| Formula | Symmetry | System | Theory | Remark | Result |
|---|---|---|---|---|---|
| Bi2O4Pb | Cmcm | - | optB86b-vdW | - | ρ 9.21 g/cc; E_compound − E_competing phases 61 meV/atom |
| BiPt63 | Fm-3m | - | r²SCAN | the magnetic order is undecided | magnetic moment 0.20 Bohr magnetons per atom |
| AsHMnO3 | P-31m | - | r2SCAN+U+rVV10 | the magnetic order is undecided | magnetic moment 0.14 Bohr magnetons per atom |
| Be2GeN4Si (001) surface | I-42m | - | r²SCAN | - | surface energy σ 2.69 J/m^2 |
| La6SiTe7 | R3 | - | r2SCAN+rVV10 | - | average volume per atom 31.7 Å^3/atom |
| AlCrS3 (010) surface | Cmc21 | - | r2SCAN+rVV10 | - | surface energy σ 0.15 J/m^2 |
| CsPt4Sn4 | P4/mmm | no spin | r²SCAN | - | ρ 11.43 g/cc; E_coh 4.34 eV atom⁻¹; total density of states (TDOS) at EF 0.414 per eV per atom |
| Ca2CsHfNb2O10Rb | Pmc21 | - | r²SCAN | - | formation enthalpy -3.07 eV atom⁻¹ |
| GaMo6N2Ni3 | R32 | - | r²SCAN | - | E_compound − E_competing phases -12 meV/atom; total density of states (TDOS) at EF 0.62 per eV per atom |
| orthorhombic yttrium(III) fluoride | Pnma | gap: HSE06, wavelength: 589, thickness: 500 | r²SCAN | - | calculated Kane energy at the minimum direct band gap 0.02 eV |
| AlGe2Mg2P5 | C2221 | - | r²SCAN | - | band gap temperature coefficient near 300 K at fixed lattice (r2SCAN phonons) -0.363 meV/K |
| BaO4Tb2 | C2/m | no spin | r²SCAN | - | formation enthalpy -3.54 eV atom⁻¹ |
| Bi2O6Sr | P-31m | - | HSE | - | calculated minimum direct band gap 3.05 eV; ρ 6.97 g/cc |
| S17Se6Zn24 (001) surface | I-4m2 | - | r²SCAN | - | valence band maximum below the vacuum level 4.70 eV |
| Ce2O4Sr | I-42d | - | HSE | - | calculated band gap Eg 3.52 eV |
| Ba5BiO7 | C2/m | - | r2SCAN+rVV10 | - | calculated band gap Eg 0.31 eV |